DFT results

wurtzite AlN (P63mc), Ga on Al's site next to a vacancy of Al, charge -2, spin 1/2, about Cs symmetry, nucleus: Al with 4 N at 1.88 to 1.90 Å, 4.6 Å from the atom with the most spin, mean of 2 alike by HSE06 -> ²⁷Al nuclear quadrupole coupling constant (NQCC) 2.16 MHz, asymmetry of the EFG tensor 0.88, net unpaired spin inside the atomic Voronoi polyhedron 0.003 electrons, p-orbital spin population in the atom's PAW sphere 0.002 electrons, integrated d spin density inside the atomic PAW sphere 0.001 electrons
sapphire (aluminum(III) oxide), defect pair of a C atom occupying an O lattice site and a C atom occupying an O lattice site (C_O–C_O), charge -1, spin 1/2, about C1 symmetry, nucleus: Al with 5 O at 1.81 to 2.12 Å and 1 C at 1.99 Å, 1.99 Å from the atom with the most spin by PBEsol on HSE06 geometries -> ²⁷Al nuclear quadrupole coupling constant (NQCC) -12.1 MHz, net unpaired spin inside the atomic Voronoi polyhedron 0.013 electrons